Simulation summary

r2SCAN run on Zr3Bi2Te (space group P63/mmc), no spin finished: density = 8.52 g/cm³, cohesive energy = 4.54 eV/atom, states at Fermi level = 0.63 per eV per atom
r2SCAN with spin-orbit coupling run on Mg2Al2Se5 (space group P21) finished: Rashba coefficient of the conduction edge in r2SCAN = 0.01 eV Å, valley splitting of the valence edge in r2SCAN = 0.000 meV
PBE run on Cu3TaSe2S2 (space group Cmm2) finished: calculated least direct gap = 2.15 eV
HSE06 run on Cs2RbYBr6 (space group P21/c) finished: calculated least direct gap = 5.82 eV
r2SCAN run on Li6Dy4S9 (space group R3m) finished: density = 4.31 g/cm³, energy above competing phases = 37 meV/atom
r2SCAN run on Li5Ir2P (space group P4/mmm), ISPIN = 1 finished: volume = 13.3 Å³/atom
PBE run on Cs2HgSnS4 (space group Fddd) finished: volume = 37.0 Å³/atom
HSE06 run on AgInPo2 (space group I-42d) finished: energy of formation = -0.25 eV/atom
r2SCAN run on ScRhZn2 (space group Fm-3m) finished: net moment = 0.00 μB/atom
r2SCAN+rVV10 run on CoCrMoO6 (space group P42nm) finished: volume = 9.8 Å³/atom
r2SCAN+rVV10 run on PbBiTe2Br (space group R3m) finished: net moment = 0.00 μB/atom
r2SCAN run on Ba6Ni3N (space group P-3m1) finished: density = 4.57 g/cm³, cohesive energy = 3.24 eV/atom